DFT results

compound & functional & mean energy of the longitudinal polar phonons [meV] \\
\hline
B$_2$O$_3$-II & r²SCAN & 154 \\